AlMoSr4O8 [Cmmm], neutral Al_{i} center, 28-atom simulation cell
functional: HSE06 hybrid DFT
remark: doubtful: differences from other cells or methods may come from unequal k-meshes, smearings or other settings
maximum atom-resolved spin moment: 1.478 μ_B

AlInSc2C [P4/mmm]
functional: r2SCAN+rVV10
heat of formation: -0.63 eV atom⁻¹

Cs2AgCuBr6 [I4/mmm], (100) surface, 14.8 Å film
functional: r2SCAN meta-GGA
computed direct band gap: 0.442 eV

Ru2YGeSi (100) [I4mm], slab thickness = 4.2 Å
functional: r2SCAN meta-GGA
electron work function: 4.40 eV

InAl5As6 [Pm]
functional: DFT-LDA
computed VBM–CBM gap: 1.33 eV

Hf4S5Se2Te [Cm], Br substituting for S (site 2 of 5), 1 in 20
functional: r2SCAN+rVV10
electronic DOS in a window of about ±0.4 eV centered on the Fermi energy: 0.227 states/eV per atom

TaZrLaN3 [P2_1/m], neutral La_{Zr} center, 24-atom cell, μi = μi(pure element)
functional: r2SCAN meta-GGA
defect formation energy: 1.97 eV

BiSnCuCo [P3m1]
functional: r2SCAN meta-GGA
heat of formation: 0.17 eV atom⁻¹

YCaS2 [P4/mmm]
functional: DFT (PBEsol)
electronic DOS in a window of about ±0.2 eV centered on the Fermi energy: 0.277 states/eV per atom
mean carrier speed at the Fermi energy: 8.190 10⁵ m/s
shear modulus (VRH average): 53.00 GPa
Young's modulus (Voigt–Reuss–Hill average): 131.0 GPa
elastic constant C11: 148.7 GPa
elastic constant C12: 80.09 GPa

CoRu4, (0001)-oriented film, ~11 Å slab cut parallel to {111} of the cubic parent structure, with Cu occupying the outermost Ru sites
functional: MS-B86bl
remark: doubtful
magnetization M: 0.48 Bohr magnetons per atom

WHfSi [Pnma]
functional: r2SCAN meta-GGA
electronic DOS in a window of about ±0.4 eV centered on the Fermi energy: 0.370 states/eV per atom

NaLi3Ru4O8 [C2/m]
functional: r2SCAN meta-GGA
volume: 9.0 Å^3/atom

L12 Co3Ta, Ru_{Ta} center, substituted fraction x = 1/8
functional: N12
electronic DOS in a window of about ±0.4 eV centered on the Fermi energy: 1.137 states/eV per atom

SnV3O8 [P1], Sb_{V} center (site 3 of 3), substituted fraction x = 1/9
functional: SOGGA
total magnetization of the cell: 9 μ_B
maximum atom-resolved spin moment: 1.613 μ_B

Cu13Pd2 [P-1], neutral V_{Cu} center (site 2 of 7), Cu-rich limit, 30-atom supercell
functional: HSE06 hybrid DFT
remark: doubtful: it includes the strain energy of another functional's geometry
defect formation energy: 0.97 eV

MoYN3 (010) [P2_1/m], slab thickness = 5.4 Å
functional: DFT-LDA
ionization potential: 4.15 eV

Cu4Pt3 (100) [C2/m], slab thickness = 5.2 Å
functional: r2SCAN meta-GGA
specific surface energy: 1.82 J m-2

VMoTa4C6 (100) [C2/m], slab thickness = 9.3 Å
functional: SG4
remark: doubtful: it includes the strain energy of another functional's geometry
specific surface energy: 3.66 J m-2

HfPtGa6 [R-3m], neutral Hf interstitial, 32-atom cell, from the pure elements
functional: DFT (PBEsol)
defect formation energy: -0.15 eV

ScBaNaSi2O7 [P2_1/m], neutral V_{O} center (site 3 of 5), 24-atom cell, μi = μi(pure element)
functional: DFT (PBEsol)
defect formation energy: 5.81 eV

cubic spinel cadmium indate, neutral Zn_{i} center, 28-atom cell, μi = μi(pure element)
functional: DFT-LDA
remark: doubtful: it includes the strain energy of another functional's geometry
defect formation energy: 1.72 eV

rutile germanium dioxide [P4_2/mnm], Te_{Ge} center, 12.5% Te-doped
functional: optB88-vdW
computed widest gap in the density of states around EF: 0.817 eV
computed energy of the lowest unoccupied state relative to the highest occupied state: 0.817 eV
measured: undoped GeO2 (rutile, P42/mnm): band gap 4.68 eV

AgAu4Mn (101) [P4/mmm], slab thickness = 9.4 Å
functional: r2SCAN meta-GGA
remark: not the ground state
electron work function: 4.70 eV

Sc2PAs (11-20) [P6_3/mmc], slab thickness = 7.5 Å
functional: DFT (PBEsol)
electronic DOS in a window of about ±0.2 eV centered on the Fermi energy: 0.125 states/eV per atom